[HSE06 hybrid DFT] ordered Ti0.5Zr0.5SnBi [P4mm]: elastic constant C33 = 173.6 GPa, elastic constant C44 = 53.37 GPa, Poisson's ratio (Voigt–Reuss–Hill average) = 0.227, isotropic aggregate V_P = 4.242 km/s, speed of sound (shear waves, polycrystal) = 2.520 km/s, Debye temperature from elastic wave velocities = 289.3 K
[DFT (PBEsol)] calcium metatantalate [P4/mmm]: elastic constant C33 = 469.0 GPa, elastic constant C44 = 53.99 GPa, Poisson's ratio (Voigt–Reuss–Hill average) = 0.303, isotropic aggregate V_P = 7.025 km/s, speed of sound (shear waves, polycrystal) = 3.737 km/s, Debye temperature from elastic wave velocities = 523.8 K
[DFT (PBEsol)] NaMg2AlSe4 (sodium magnesium aluminum selenide) [I-42m]: elastic constant C33 = 34.74 GPa, elastic constant C44 = 20.56 GPa, Poisson's ratio (Voigt–Reuss–Hill average) = 0.366, isotropic aggregate V_P = 4.037 km/s, speed of sound (shear waves, polycrystal) = 1.858 km/s, Debye temperature from elastic wave velocities = 210.1 K
[HSE06 hybrid DFT] Sc3PTe2 [I4/mmm]: elastic constant C33 = 71.69 GPa, elastic constant C44 = 33.33 GPa, Poisson's ratio (Voigt–Reuss–Hill average) = 0.243, isotropic aggregate V_P = 4.838 km/s, speed of sound (shear waves, polycrystal) = 2.817 km/s, Debye temperature from elastic wave velocities = 326.5 K
[DFT (PBEsol)] Ta3ZrC4 (tantalum zirconium carbide) [P-6m2]: elastic constant C33 = 521.6 GPa, elastic constant C44 = 107.5 GPa, Poisson's ratio (Voigt–Reuss–Hill average) = 0.296, isotropic aggregate V_P = 6.334 km/s, speed of sound (shear waves, polycrystal) = 3.411 km/s, Debye temperature from elastic wave velocities = 505.1 K
[DFT (PBEsol)] Ta-Mo-Ru-Pt compound TaMoRu3Pt3 [P-6m2]: elastic constant C33 = 602.5 GPa, elastic constant C44 = 151.6 GPa, Poisson's ratio (Voigt–Reuss–Hill average) = 0.285, isotropic aggregate V_P = 5.599 km/s, speed of sound (shear waves, polycrystal) = 3.068 km/s, Debye temperature from elastic wave velocities = 417.6 K
[DFT (PBEsol)] Ni2CuAl2 [P3m1]: elastic constant C33 = 302.4 GPa, elastic constant C44 = 39.76 GPa, direction-averaged ω_p = 6.149 eV, bare in-plane plasma frequency ω_p,ab = 6.750 eV, c-axis Drude plasma frequency = 4.726 eV, ⟨ρλ⟩ (orientational average) = 8.159 10⁻¹⁶ Ω m²
[GFN1-xTB (tight binding)] TiMoS3Se [P3m1] (remark: doubtful: it relaxed to a cell whose proportions differ from the given one's by over 8%): elastic constant C33 = 83.38 GPa, elastic constant C44 = 1.53 GPa, Poisson's ratio (Voigt–Reuss–Hill average) = 0.365
[DFT (PBEsol)] Sr-Zn-Al compound Sr2Zn3Al [P-6m2]: elastic constant C33 = 44.38 GPa, elastic constant C44 = 25.73 GPa, direction-averaged ω_p = 4.932 eV, bare in-plane plasma frequency ω_p,ab = 5.136 eV, c-axis Drude plasma frequency = 4.496 eV, ⟨ρλ⟩ (orientational average) = 12.12 10⁻¹⁶ Ω m²
[DFT (PBEsol)] LaCoAl4Ge2 (lanthanum cobalt aluminum germanide) [R-3m]: elastic constant C33 = 156.4 GPa, elastic constant C44 = 54.40 GPa, Poisson's ratio (Voigt–Reuss–Hill average) = 0.268, isotropic aggregate V_P = 5.639 km/s, speed of sound (shear waves, polycrystal) = 3.172 km/s, Debye temperature from elastic wave velocities = 393.3 K
[DFT-LDA] Ba-Cd compound BaCd2 [P6/mmm]: elastic constant C33 = 17.17 GPa, elastic constant C44 = 16.88 GPa, Poisson's ratio (Voigt–Reuss–Hill average) = 0.319, isotropic aggregate V_P = 2.288 km/s, speed of sound (shear waves, polycrystal) = 1.180 km/s, Debye temperature from elastic wave velocities = 128.7 K
[DFT (PBEsol)] NaAgYInI6 [R3]: elastic constant C33 = 23.27 GPa, elastic constant C44 = 6.08 GPa, highest Γ-point phonon frequency of the simulation cell = 159.6 cm⁻¹, mixing enthalpy with respect to R3 Na2YInI6 and R3 Ag2YInI6 = 3.065 meV/atom, Poisson's ratio (Voigt–Reuss–Hill average) = 0.375, isotropic aggregate V_P = 2.249 km/s
[DFT (PBEsol)] Pb2Ge3 (lead germanide) [R3m]: elastic constant C33 = 78.68 GPa, elastic constant C44 = 19.15 GPa, Poisson's ratio (Voigt–Reuss–Hill average) = 0.296, isotropic aggregate V_P = 3.204 km/s, speed of sound (shear waves, polycrystal) = 1.724 km/s, Debye temperature from elastic wave velocities = 184.8 K
[DFT (PBEsol)] WMoTiC3 [P-6]: elastic constant C33 = 809.0 GPa, elastic constant C44 = 160.3 GPa, Poisson's ratio (Voigt–Reuss–Hill average) = 0.264, isotropic aggregate V_P = 7.568 km/s, speed of sound (shear waves, polycrystal) = 4.285 km/s, Debye temperature from elastic wave velocities = 652.3 K
[DFT (PBEsol)] V3Re5 [P4/mmm]: elastic constant C33 = 526.0 GPa, elastic constant C44 = 152.1 GPa, Poisson's ratio (Voigt–Reuss–Hill average) = 0.299, isotropic aggregate V_P = 5.696 km/s, speed of sound (shear waves, polycrystal) = 3.049 km/s, Debye temperature from elastic wave velocities = 422.2 K
[r2SCAN meta-GGA] MgCd2S2Se [I-4m2]: elastic constant C33 = 67.11 GPa, elastic constant C44 = 25.20 GPa, Poisson's ratio (Voigt–Reuss–Hill average) = 0.363, isotropic aggregate V_P = 4.354 km/s, speed of sound (shear waves, polycrystal) = 2.017 km/s, Debye temperature from elastic wave velocities = 229.8 K